At the r2SCAN level, diffusion of the pair of substitutional Ru and a vacancy on Ni sites along the Σ5 (310)[001] symmetric tilt grain boundary in CsCl-type NiAl (remark: not checked against measurements) shows a segregation energy from the same defect in bulk NiAl (negative if bound) of -0.39 eV.